Calculated properties

Cu2CoO3 (Pmmn), (100) surface, 3.8 Å film by PBE (remark: not the ground state) -> magnetic moment 0.50 μ_B/atom
Ag$_3$C$_2$NaO$_6$ (P$\bar{3}$m1) by r2SCAN (remark: doubtful) -> hole effective mass (harmonic mean over directions) 1.553 m0
ScGaAlInO6 (R3) by LDA -> formation energy per atom -2.78 eV per atom
BrNSr$_2$ (R$\bar{3}$m), $\mathrm{O_{N}}$, site fraction 1/7 by PBEsol+D3(BJ) (remark: doubtful: it includes the strain energy of another functional's geometry) -> substitution energy E$_{sub}$ -2.97 eV